First-principles data

Within r²SCAN, tetragonal PbPd₅Se₂ in I4/mmm is found to have a bulk modulus B of 36 GPa. Within r²SCAN, orthorhombic Al₂Sr₂O₅ in Ima2 is found to have a bulk modulus B of 140 GPa. Within r2SCAN+rVV10, orthorhombic SnZnSrSe₄ in Fdd2 is found to have a bulk modulus B of 35 GPa. triclinic IrSn₁₁Ba₄O₁₆ in P1 was studied in r²SCAN, where its bulk modulus B equals 41 GPa. Ti3SiO in Cmcm was studied in r²SCAN, where its bulk modulus B equals 182 GPa. monoclinic W₁₂Sc₁₁BiO₄₈ in P2/m was studied in r2SCAN+U, where its bulk modulus B equals 213 GPa. Within r²SCAN, Sc4Fe3Ga16 in P4/mmm is found to have a bulk modulus B of 94 GPa. triclinic Ga₃Ca₃N₅ in P-1 was studied in r2SCAN+rVV10, where its bulk modulus B equals 113 GPa. Within r2SCAN+U, orthorhombic NiLi₂O₂ in Immm is found to have a bulk modulus B of 109 GPa. Within r²SCAN, rhombohedral Al₃Ni₄Mn in R-3m is found to have a bulk modulus B of 170 GPa. SrTcO3 in Pnma was studied in r²SCAN, where its bulk modulus B equals 187 GPa. Hf2GaSi in P21/m was studied in r²SCAN, where its bulk modulus B equals 145 GPa. monoclinic potassium diuranate in P2₁/c was studied in r²SCAN, where its bulk modulus B equals 65 GPa. hexagonal Cu₉Mn₃Gd₂P₇ in P-6 was studied in r²SCAN, where its bulk modulus B equals 118 GPa. Within r²SCAN, Sr7NiRu8F48 in P1 is found to have a bulk modulus B of 42 GPa. rhombohedral Co₃FeTb₂ in R-3m was studied in r²SCAN, where its bulk modulus B equals 115 GPa.